Compound  Space group  Functional  Remark  Result
P42/mnm MgF2(100) on P42/mnm GeO2(110), fit 4  -  r2SCAN+rVV10 with HSE06 band edges  -  barrier height for holes going from MgF2 to GeO2 -3.42 eV; barrier height for electrons going from GeO2 to MgF2 2.46 eV
CeO2(111)/AlP(111)A junction, coincidence cell 2  -  r2SCAN+rVV10 with HSE06 band edges  -  barrier height for holes going from CeO2 to AlP -2.11 eV; barrier height for electrons going from AlP to CeO2 -0.896 eV
Ta3WCN3  Pmm2  DFT-r2SCAN  -  modulus of rigidity (G) 267 GPa; Young's modulus of elasticity 646 GPa
tetragonal ZrO2(001)/SrSiO3(100) junction, coincidence cell 2  -  r2SCAN+rVV10 with HSE06 band edges  -  barrier height for holes going from ZrO2 to SrSiO3 0.310 eV; barrier height for electrons going from SrSiO3 to ZrO2 -0.455 eV
SrO(100)/BaO(100) junction  -  r2SCAN+rVV10 with HSE06 band edges  -  barrier height for holes going from SrO to BaO -0.162 eV; barrier height for electrons going from BaO to SrO 1.39 eV
Fm-3m MgS(100) on Pnna GeAsSe(001)  -  r2SCAN+rVV10 with HSE06 band edges  -  barrier height for holes going from MgS to GeAsSe 0.256 eV; barrier height for electrons going from GeAsSe to MgS 1.81 eV
Fm-3m RbF(100) on Pnma LaScO3(001)  -  r2SCAN+rVV10  -  separation work 0.488 J m-2; minimum distance across the interface d_min 2.18 Å; interface dipole potential -2.57 eV
Al(001) on AlF3(01−12) (rhombohedral trifluoride structure)  -  r2SCAN+rVV10  -  separation between the metal and substrate slabs 1.77 Å
ZnGa2O4(110)/AlGaAs2(112) [zincblende (110)] junction  -  r2SCAN+rVV10 with HSE06 band edges  -  barrier height for holes going from ZnGa2O4 to AlGaAs2 -3.13 eV; barrier height for electrons going from AlGaAs2 to ZnGa2O4 -0.462 eV
Ni3CuBe2Zn  I4mm  DFT-r2SCAN  -  B_0 180 GPa
TiRe(100)/CaO(100)  -  r2SCAN+rVV10 with HSE06 band edges  this method failed a lab check: a barrier's change between two metals on one substrate  n-type barrier height 1.51 eV; p-type barrier height 3.80 eV
FeCo(110)/NaCl(110) stack, coincidence cell 2  -  r2SCAN+rVV10  -  minimum distance across the interface d_min 2.86 Å; interface dipole potential 1.91 eV